First-principles data

Formula	Symmetry	System	Functional	Calculated Eg [eV]
pyrite-type MgTe2	Pa-3	+1.5% biaxial strain in the (111) plane	PBEsol	1.0